First-principles data

2H-WS2 in P63/mmc, C on S's site next to C on S's site, 2H polytype, at the measured lattice, charge -2, D3h symmetry
functional: HSE06
bond length r(C–C) in the defect center: 1.687 Å

BN in F-43m, C on B's site next to C on N's site, charge 0, C3v symmetry
functional: RPBE at r2SCAN's lattice
bond length r(C–C) in the defect center: 1.495 Å